Computed values

With optB88-vdW//r2SCAN+rVV10, we obtain for the reaction O-H* + Hf(NO3)4 → O-Hf(NO3)3* + HNO3 at a full inhibitor layer of acetic acid (bound by AcOH + OH* → C2H3O2* + H2O; 3.4 per nm²), less one molecule per cell, on a-SiO2 (4.1 OH/nm²) (1.45 nm² cell) (remark: not checked against measurements; one patch of a glass that a learned potential made; the slab has a lower form) an apparent barrier (transition state vs. separated reactants) of -0.79 eV, an activation barrier from the adsorbed state of 0.71 eV, a TS energy on the inhibited surface relative to that on the uninhibited surface, each at its best site of -0.27 eV, a reaction energy before product desorption, relative to the separated reactants of -0.83 eV and an E(separated products) − E(separated reactants) of -0.29 eV.